Calculated properties

When rhombohedral VNbMoP3 (space group R3) (-0.8% biaxial strain parallel to (0001)) is calculated with SOGGA, the volume per atom is 14.0 A^3/atom.

We ran r2SCAN on tetragonal Zr2CuAl2 (space group P4/mbm) and found that its volume per atom is 18.1 A^3/atom.